Simulation summary

Q: What does rev-vdW-DF2 give for the dissociation of adsorbed CoH into adsorbed Co and H on Co(0001) (remark: this method missed its lab check; the saddle is mainly another motion than the bond's breaking)?
A: The energy barrier for the surface reaction from the adsorbed initial state is 0.05 eV.